DFT results

PBEsol gives a neutral Fe-on-Al antisite in Fe4CoAl2 (space group R-3m) (28-atom cell) a mean outward shift of the defect site's first shell of neighbours of -0.020 Å and a largest shift of a host atom of 0.043 Å.
r2SCAN predicts that a neutral Nb vacancy defect (site 3 of 3) in RuNb$_{5}$ (space group P4/mmm) (24-atom cell) has a mean outward shift of the defect site's first shell of neighbours of -0.041 Å and a largest shift of a host atom of 0.049 Å.
r2SCAN gives a neutral Te-on-Se antisite defect (site 2 of 2) in ordered CdS$_{0.4}$Se$_{0.4}$Te$_{0.2}$ (space group P1) (30-atom cell) a mean outward shift of the defect site's first shell of neighbours of 0.134 Å and a largest shift of a host atom of 0.142 Å.
r2SCAN gives a neutral Cu vacancy defect (13-fold site) in Cu$_{3}$Au$_{4}$ (space group I4/mmm) (35-atom cell) a mean outward shift of the defect site's first shell of neighbours of -0.065 Å and a largest shift of a host atom of 0.215 Å.
r2SCAN gives a neutral Ni vacancy defect in Ni$_{3}$Co$_{4}$ (space group P6$_{3}$/m) (28-atom cell) a mean outward shift of the defect site's first shell of neighbours of -0.025 Å and a largest shift of a host atom of 0.047 Å.
r2SCAN predicts that a neutral Sb vacancy defect in MnFrSb (space group P4/nmm) (24-atom cell) has a mean outward shift of the defect site's first shell of neighbours of -0.183 Å and a largest shift of a host atom of 0.208 Å.
PBEsol predicts that a neutral Ni-on-Pt antisite defect (site 1 of 2) in Ni$_{3}$Pt$_{4}$ (space group R3) (28-atom cell) has a mean outward shift of the defect site's first shell of neighbours of -0.038 Å and a largest shift of a host atom of 0.059 Å.
r2SCAN gives a neutral Tl vacancy in Li2TlI3 (space group P-4m2) (48-atom cell) a mean outward shift of the defect site's first shell of neighbours of 0.064 Å and a largest shift of a host atom of 0.228 Å.
r2SCAN gives a neutral Pt-on-Nb antisite defect (8-fold site) in Pt$_{3}$Nb$_{5}$O (space group P6$_{3}$/mcm) (36-atom cell) a mean outward shift of the defect site's first shell of neighbours of 0.013 Å and a largest shift of a host atom of 0.039 Å.
r2SCAN predicts that a neutral H vacancy (site 1 of 4) in KH8N3 (space group C2221) (48-atom cell) has a mean outward shift of the defect site's first shell of neighbours of 0.050 Å and a largest shift of a host atom of 0.526 Å.
r2SCAN+D3(BJ) predicts that a neutral S vacancy defect (site 7 of 10) in NbSn$_{3}$TiS$_{10}$ (space group P3m1) (45-atom cell) has a mean outward shift of the defect site's first shell of neighbours of 0.383 Å and a largest shift of a host atom of 0.423 Å.
r2SCAN gives a neutral Sb vacancy in Ti6PdSb2 (space group P31m) (27-atom cell) a mean outward shift of the defect site's first shell of neighbours of -0.038 Å and a largest shift of a host atom of 0.126 Å.
r2SCAN predicts that a neutral Fe vacancy defect (site 2 of 2) in AlFe$_{6}$Ge (space group P-6m2) (24-atom cell) has a mean outward shift of the defect site's first shell of neighbours of -0.014 Å and a largest shift of a host atom of 0.096 Å.
r2SCAN predicts that a neutral La vacancy (site 2 of 2) in La3TiPd12 (space group P4/mmm) (32-atom cell) has a mean outward shift of the defect site's first shell of neighbours of -0.084 Å and a largest shift of a host atom of 0.196 Å.
r2SCAN gives a neutral Ca vacancy in CaPt2ZnSi (space group P4/nmm) (30-atom cell) a mean outward shift of the defect site's first shell of neighbours of -0.023 Å and a largest shift of a host atom of 0.080 Å.
r2SCAN gives a neutral Al-on-Ni antisite defect in Al$_{5}$NiPt$_{3}$ (space group P3m1) (36-atom cell) (remark: doubtful: a label or description may not fit the structure that was computed) a mean outward shift of the defect site's first shell of neighbours of 0.020 Å.
PBEsol gives a neutral As-on-Sb antisite (site 1 of 4) in In5GaAs2Sb4 (space group Pm) (24-atom cell) a mean outward shift of the defect site's first shell of neighbours of -0.162 Å and a largest shift of a host atom of 0.214 Å.
r2SCAN gives a neutral Fr vacancy defect in SnFrBr$_{3}$ (space group Pm-3m) (35-atom cell) a mean outward shift of the defect site's first shell of neighbours of 0.110 Å and a largest shift of a host atom of 0.126 Å.
r2SCAN gives a neutral Ge-on-Al antisite defect in Al$_{3}$PtY$_{3}$Ge$_{2}$ (space group P-62m) (27-atom cell) a mean outward shift of the defect site's first shell of neighbours of 0.132 Å and a largest shift of a host atom of 0.221 Å.
HSE06 gives a neutral Sr-on-Cd antisite defect in Cd$_{2}$SrK$_{2}$O$_{4}$ (space group C2/m) (27-atom cell) a mean outward shift of the defect site's first shell of neighbours of 0.102 Å and a largest shift of a host atom of 0.231 Å.
r2SCAN gives a neutral Zr-on-Sb antisite defect (5-fold site) in PdZr$_{2}$Sb$_{3}$ (space group P-4m2) (24-atom cell) a mean outward shift of the defect site's first shell of neighbours of 0.160 Å and a largest shift of a host atom of 0.198 Å.
PBEsol gives a neutral Al vacancy defect in Al$_{2}$CoFe (space group P4/mmm) (under +2.25% of biaxial strain in the (001) plane, 32-atom cell) a mean outward shift of the defect site's first shell of neighbours of -0.047 Å and a largest shift of a host atom of 0.223 Å.
PBEsol predicts that a neutral S vacancy in CdHg3S2Te2 (space group Amm2) (32-atom cell) has a mean outward shift of the defect site's first shell of neighbours of -0.173 Å and a largest shift of a host atom of 2.267 Å.
r2SCAN gives a neutral In vacancy (site 3 of 5) in In5GaAl2As8 (space group Pm) (32-atom cell) a mean outward shift of the defect site's first shell of neighbours of -0.106 Å and a largest shift of a host atom of 0.332 Å.